Simulation summary

Within HSE06, tetragonal Fe<sub>4</sub>Rh<sub>5</sub>Cu(101) surface in P4/mmm (8.8 Å thick film) is found to have a magnetization M of 1.94 μ_B/atom.
Within PET-OMAD-S (machine-learned potential), tetragonal CaRuBN in P4/nmm is found to have a formation energy from the elements of -0.76 eV atom⁻¹.
trigonal TiS<sub>2</sub> in P-3m1 was studied in GFN1-xTB (tight binding) (remark: doubtful: it relaxed to a cell whose proportions differ from the given one's by over 8%), where its N(E) within ~0.4 eV of E<sub>F</sub> equals 1.725 states/eV per atom.
monoclinic ZrTiTe<sub>3</sub> in P2<sub>1</sub>/m was studied in PBEsol, where its N(E) within ~0.4 eV of E<sub>F</sub> equals 0.689 states/eV per atom.
A copper-on-gold substitution (Cu<sub>Au</sub>) (11-fold site) in trigonal CoAu<sub>2</sub>In<sub>2</sub> in P3m1 (substituted fraction x = 1/12) was studied in SOGGA, where its N(E) within ~0.4 eV of E<sub>F</sub> equals 0.799 states/eV per atom, its spin polarisation near the Fermi level equals -46.91 %, its net spin magnetic moment per cell equals 6.99 Bohr magnetons and its largest local magnetic moment (spin contribution) equals 1.222 Bohr magnetons.
Within MS0, a zinc-on-magnesium substitution (Zn<sub>Mg</sub>) in cubic SrCa<sub>3</sub>Mg in Pm-3m (substituted fraction x = 1/6) is found to have a N(E) within ~0.4 eV of E<sub>F</sub> of 0.963 states/eV per atom.
Within SCAN+rVV10, rhombohedral Pb<sub>5</sub>Sn<sub>3</sub>SeTe<sub>7</sub> in R3m (remark: doubtful: it includes the strain energy of another functional's geometry) is found to have a formation energy from the elements of -0.33 eV atom⁻¹.
A neutral oxygen vacancy defect (Vac<sub>O</sub>) (site 1 of 2) in triclinic Nb<sub>3</sub>WO<sub>6</sub> in P1 (supercell of 30 atoms) was studied in PBEsol+DMFT (remark: doubtful: the cells may differ in a second way, such as a distortion that only some of them made, so their differences needn't come from the stated change), where its highest long-lived on-site d-electron moment in the paramagnetic (PM) phase equals 0.220 Bohr magnetons and its highest instantaneous on-site magnetic moment of the d electrons equals 1.586 Bohr magnetons.
Within PBEsol, the (110) surface of ZrNiBi in F-43m (6.6 Å film) is found to have a surface energy per unit area of 1.09 J/m².
Within HSE06, monoclinic PbCdOCl<sub>2</sub>(001) surface in P2<sub>1</sub>/c (8.9 Å thick film) is found to have a surface energy per unit area of 0.43 J/m².
Neutral antisite titanium on the magnesium sublattice (Ti<sub>Mg</sub>) in orthorhombic MgTi<sub>4</sub>N<sub>5</sub> in Immm (supercell of 50 atoms) was studied in r2SCAN, where its N(E) within ~0.4 eV of E<sub>F</sub> equals 0.324 states/eV per atom.
Within HSE06, a neutral oxygen vacancy defect (Vac<sub>O</sub>) (site 1 of 3) in a sheet of As<sub>2</sub>O<sub>3</sub> (supercell of 20 atoms) is found to have an E<sub>vac</sub> − E<sub>CBM</sub> of 2.03 eV.